Calculated properties

1. Sn<sub>2</sub>V<sub>2</sub>CGe<sub>3</sub> (space group Pmm2): AM05 calculated bandgap energy 0.00 eV
2. In<sub>4</sub>AlGaAs<sub>4</sub>Sb<sub>2</sub> (space group P1): M06-SX calculated bandgap energy 0.52 eV
3. Ca2CuO2Br (space group R-3m), on the lattice of Ca2CuO2Cl: LDA+U calculated bandgap energy 3.28 eV
4. ordered WSi<sub>0.75</sub>Ge<sub>1.25</sub> (space group Imm2), under 5 GPa: HSE06 calculated bandgap energy 0.00 eV
5. RbBr3 (space group P-1), on the lattice of KBr3: HSE06 calculated bandgap energy 2.86 eV
6. Ta2AuGa (space group Cmm2): rev-vdW-DF2 calculated bandgap energy 0.00 eV
7. La4Cu2O (space group I4/mmm): r2SCAN calculated bandgap energy 0.00 eV
8. YAu<sub>2</sub>Al<sub>3</sub> (space group P6/mmm): r2SCAN+SOC calculated bandgap energy 0.00 eV